Calculated properties

We ran r²SCAN ΔSCF on r²SCAN+rVV10 geometries on a B atom (bonded to 3 Br, and to O of the surface) of intact adsorbed BBr3 on α-cristobalite SiO2(101) surface with 4.9 single silanol groups per nm² (adsorbate coverage of 0.61 per nm²) (remark: not checked against measurements) and found that its B 1s chemical shift referenced to the boron atom bonded to 3 Br in the free BBr3 molecule is -0.83 eV, its B 1s BE shift, initial-state part (reference: B bonded to 3 Br in gas-phase BBr3) is -0.19 eV and its screening contribution to the B 1s binding energy shift with respect to B bound to 3 Br atoms in gaseous BBr3 is -0.64 eV.